First-principles data

compound  space group  case  method  remark  result
amorphous InGaZnO4 of low density (5.24 g/cm³)  -  O atom (bonded to 3 In and 1 Ga; to 2 In and 1 Ga without the defect; 3.19 Å from the defect) at an O vacancy holding one H (charge +1; as H on metal; the missing O was bonded to 1 In, 1 Ga and 1 Zn; nearest metals Zn at 1.8 Å, In at 2.0 Å, Ga at 2.8 Å, Zn at 3.0 Å and Zn at 3.3 Å)  LAK on r2SCAN geometries  such values missed their lab check; a learned potential made the glass; the structure isn't a minimum in HSE06  oxygen-17 quadrupolar coupling C_Q 2.36 MHz
5-layer stack of BN in Ab Ca Ab Ba Ac stacking  -  stacking written from the bottom layer up, anion sites capitalized  rev-vdW-DF2 with spin-orbit coupling  not checked against measurements  valence band maximum with respect to the top-side vacuum level, at 0.98 of the Γ→K distance -5.809 eV; proportion of the valence-band-edge state localised in layer 1 from the bottom 5 %; proportion of the valence-band-edge state localised in layer 2 from the bottom 93 %; proportion of the valence-band-edge state localised in layer 3 from the bottom 2 %; proportion of the valence-band-edge state localised in layer 4 from the bottom 0.00 %; proportion of the valence-band-edge state localised in layer 5 from the bottom 0.00 %
pristine CoSi₂(111) terminated by a complete Si–Co–Si triple layer  -  C atom (in C2H5; bonded to 2 H and C, and to Si of the surface) of reacted ZnEt2 (split into C2H5Zn (on Co and Si) and C2H5 (on Si)), 0.91 nm⁻² coverage  PBEsol ΔSCF on r2SCAN+rVV10 geometries  its lab check passed, but had no case like this; other products may be lower  carbon 1s electron binding energy below the Fermi level after calibration against a single experimental peak 283.42 eV
N on O's site in amorphous In-Ga-Zn oxide (In:Ga:Zn = 4:1:1)  -  charge -1, as a nitride ion, with N bonded to Ga at 1.87 Å, Ga at 1.88 Å, In at 2.12 Å  r2SCAN meta-GGA  a learned potential made the glass  highest local vibrational mode frequency of the defect (harmonic, frozen host) 724 1/cm; Bader charge on that N atom -1.58 e
clean Cu(111)  -  reaction SiMe2(NMe2)2 → C6H17N2Si* + H* (by C-H scission; SiMe2(NMe2)2 = bis(dimethylamino)dimethylsilane), in-plane cell area 0.88 nm²  RPBE//r2SCAN+rVV10  not checked against measurements  reaction energy to the adsorbed products relative to the separated reactants (annealed surface) 1.73 eV
NiCuSb₂  P-3m1  geometry optimized at the r²SCAN level  DFT (PBEsol)  -  ρ₀λ product along a (constant mean free path approximation) 9.97 ×10⁻¹⁶ Ω m²; ρ₀λ product along c (constant mean free path approximation) 15.4 ×10⁻¹⁶ Ω m²; resistivity times electron mean free path (same λ for all states, from the directional mean of the conductivity) 11.3 ×10⁻¹⁶ Ω m²
polar orthorhombic (Pca21) HfO₂ with Al on 12.5% of the cation sites and compensating vacancies on 3.12% of the O sites, with the dopants filling adjacent cation planes in turn, normal to the polar phase's b axis  -  σ = 0, Hf₂₈Al₄O₆₂ supercell  DFT-LDA  not checked against measurements  VRH bulk modulus 213 GPa; VRH shear modulus 106 GPa
YCoIn₅  P4/mmm  geometry optimized at the r²SCAN level  r2SCAN meta-GGA  -  Sharvin conductance per unit area through the (001) plane 0.302 ×10¹⁵ S/m²; Sharvin conductance per unit area through the (100) plane 0.404 ×10¹⁵ S/m²; Sharvin conductance per unit area through the (110) plane 0.441 ×10¹⁵ S/m²; Sharvin conductance per unit area through the (101) plane 0.397 ×10¹⁵ S/m²; Sharvin conductance per unit area through the (111) plane 0.421 ×10¹⁵ S/m²
normal Si-Si bond with added chlorine near the Si(001)/SiO₂ interface in model 2  -  distance from interface 1 into the Si: 1.9 Å  HISS  one site in one model; the defect moves or rebonds away from this site; includes a wider rearrangement of the stack; not checked against measurements  chlorine binding energy (positive when bound, relative to the free atom) for a charge-conserving reaction at q = +1 3.46 eV; binding energy E_b with respect to a free Cl atom (E_F at the Si VBM, E_b > 0 if bound) 2.14 eV; Cl binding energy with respect to the isolated atom, Fermi energy at the centre of the Si band gap (positive if binding is favourable) 1.43 eV
amorphous In-Ga-Zn-O (In:Ga:Zn = 2:1:2)  -  O atom (bonded to 2 In, 1 Ga and 1 Zn at 1.91 to 2.25 Å), melt-quench model no. 3, without defects  LAK on r2SCAN geometries  such values missed their lab check; a learned potential made the glass  oxygen-17 quadrupolar coupling C_Q 1.85 MHz
gaseous CFBrI2⁺  -  doublet, rearranged, cation of: bromofluorodiiodomethane  ωB97X-D3(BJ)  -  interatomic distance d(C-F) 1.319 Å; interatomic distance d(C-Br) 1.875 Å; d_min(C–I) 2.145 Å
NiAs-type IrSn  P63/mmc  r2SCAN structure  r2SCAN + SOC  -  ρ₀λ product along a (constant mean free path approximation) 10.0 ×10⁻¹⁶ Ω m²; ρ₀λ product along c (constant mean free path approximation) 15.6 ×10⁻¹⁶ Ω m²; resistivity times electron mean free path (same λ for all states, from the directional mean of the conductivity) 11.4 ×10⁻¹⁶ Ω m²
rutile TiO2 with 2 Bi for Ti and 1 O vacancy in 12 formula units  -  lowest arrangement found, stress-free, space group P1, the ideal rutile cell's axes a ≤ b  DFT-LDA  not checked against measurements; the rutile cell is partly reconstructed; the rutile cell can't hold a distortion that may lower it  lattice parameter along the a axis 4.542 Å; lattice constant b 4.623 Å; c lattice parameter 3.116 Å; formula-unit volume 32.51 Å3; max(abs(α − 90°), abs(β − 90°), abs(γ − 90°)) 4.3 °
a-C:H (36% H) containing one added In atom  -  charge state +1, averaged over cells  HSE06 on r2SCAN geometries  not checked against measurements; the glass is a bond-switching model  E_m for migration 10 Å away from the lowest-energy site 1.74 eV
C  Fd-3m  interstitial H, net spin 0 μB at charge +1 and 1 μB at charge 0  HISS  -  ΔQ (+1/0) 1.01 amu^½ Å; maximum displacement of any atom between the q = +1 and q = 0 geometries 0.54 Å
surface-hydroxylated m-HfO₂(-111) (2.3 OH_t and 2.3 OH_br per nm²)  -  C atom (in C9H21O3Ti; bonded to H, O and 2 C; one of 3 alike) of the adsorbed product of the step O-H* + Ti(OiPr)4 → O-Ti(OiPr)3* + iPrOH, 0.76 nm⁻² coverage  r2SCAN ΔSCF on r2SCAN+rVV10 geometries  its lab check passed, but had no case like this; the product may have lower forms  C 1s BE (vs. E_vac of the adsorbate-free surface, one-point calibration to experiment) 291.48 eV